{"compound": "monoclinic zirconia", "space_group": "P2₁/c, #14", "system": "complex formed by a silicon dopant on a zirconium site and a gallium dopant on a zirconium site (Si_{Zr}–Ga_{Zr}), charge 0, spin 1/2, about C1 symmetry, nucleus: Zr with 7 O at 2.04 to 2.36 Å, 2.16 Å from the atom with the most spin", "method": "DD-PBE0 on HSE06 geometries", "remark": "a lower, rearranged state exists", "C_Q(⁹¹Zr) [MHz]": 29.7, "spin density integrated over the atom's Voronoi cell [electrons]": -0.004}